Computed values

SrPd₂P₂ in I4/mmm; r2SCAN; elastic modulus c11 173 GPa; elastic modulus c12 69.3 GPa; elastic modulus c13 84.3 GPa; elastic modulus c33 195 GPa; elastic modulus c44 65.4 GPa; elastic modulus c66 39.8 GPa